DFT results

Within DFT (r2SCAN), AuThNTe [P4/nmm] is found to have a ΔE<sub>f</sub> of -1.23 eV per atom.
Within DFT-PBE, Na<sub>4</sub>EuSi<sub>2</sub>Te<sub>6</sub> [C2/m] is found to have a crystal density of 4.26 g cm⁻³, a decomposition energy (negative if stable) of 19 meV/atom and a cohesive energy of 3.06 eV per atom. As measured, Na4EuSi2Te6 (phase not stated) has a density of 4.355 g/cm³ (X-ray density).
KGdCuO<sub>3</sub> [C2/m] was studied in DFT (r2SCAN), where its theoretical E<sub>g</sub> of the K-free host equals 0.00 eV.
ScSI [Pmmn] was studied in HSE06+D3, where its ΔE<sub>f</sub> equals -1.87 eV per atom.
Within r²SCAN+rVV10, NbReO<sub>6</sub> [P-1] is found to have a V/N of 13.4 Å³/atom.
Within DFT (r2SCAN), NaAgSe [P42/mmc] is found to have a crystal density of 5.02 g cm⁻³ and a cohesive energy of 2.83 eV per atom.
Within DFT (r2SCAN), LaMn<sub>2</sub>Al<sub>2</sub> [I4/mmm] is found to have a maximum on-site magnetic moment of 3.72 μB, a magnetisation μ<sub>0M</sub> of 0.00 T, an abs(P(E<sub>F</sub>)) of 0.0 % and an energy of the lowest non-ferromagnetic order relative to the ferromagnetic state of -221 meV per magnetic atom.
Within DFT-PBE, HfReOs [Cmcm] is found to have a V/N of 17.1 Å³/atom.